Computed values

| Formula | Symmetry | Method | N(E) within ~0.2 eV of EF [states/eV per atom] | Mean magnitude of the group velocity on the Fermi surface [10⁵ m/s] |
|---|---|---|---|---|
| TlIn | R-3m | LDA (VWN) | 0.509 | 11.23 |